## CrFCl2 (Immm), -1% biaxial strain in the (001) plane
r2SCAN+rVV10 results
longest Cr–X distance (X = first-shell neighbor): 1.898 Å
strain along the (001) plane normal: 0.928 %

## tetragonal Y4PtNi3 (No. 139)
DFT (PBEsol) results
bulk modulus K: 100 GPa

## monoclinic In3GaS4 (No. 8), +2% (100) biaxial strain
rev-vdW-DF2 results
theoretical bandgap: 0.30 eV

## C54 TiGe2
r2SCAN+SOC results
theoretical bandgap: 0.00 eV
lab value: band gap = 0 eV (metallic, no gap)

## HfZr3Ti4Ge4 (Amm2), -3.6% biaxial strain in the (010) plane, other dimensions held
DFT (PBEsol) results
density of states within about 0.4 eV of the Fermi energy: 0.835 states/eV per atom
E_strain: 57.26 meV per atom
mean in-plane stress σ∥ (positive = tensile): -15.36 GPa

## LiNbIrAl (P-43m)
DFT (r2SCAN) results
mass density: 9.237 g/cm³
mean distance to the closest neighbouring atom: 2.605 Å
unit-cell edge length a: 6.122 Å

## tetragonal PbHgTe2 (No. 123)
r2SCAN+rVV10 results
density of states within about 0.2 eV of the Fermi energy: 0.501 states/eV per atom

## orthorhombic IrGe (No. 62), applied [100]–[001] shear of +3.6%
DFT-LDA results
density of states within about 0.2 eV of the Fermi energy: 0.539 states/eV per atom